Simulation summary

Compound & Case & Theory & Remark & IAO atomic charge of silicon in the electronic ground state [e] \\
\hline
SiO$_2$/Si(001) (model 3) & Si atom (bonded to 1 H at 1.46 Å and 3 O at 1.62 to 1.64 Å; bonded to the added H; 1.9 Å into the amorphous SiO2 from the interface) at a regular Si-Si bond with added H (charge 0; spin moment 1 μB; 0.5 Å into the Si from the interface) in a stack & HSE06 & one small model of the interface; the passivant doesn't stay bonded at the defect; the named bond stays whole, and another breaks & 1.59 \\